PBE0 gives Hg3Zn3S4Se2 [P1] (remark: doubtful: it includes the strain energy of another functional's geometry) an energy of mixing ΔE_mix (reference states: Hg3S2Se and Zn3S2Se, both in space group Cm) of 15.88 meV per atom.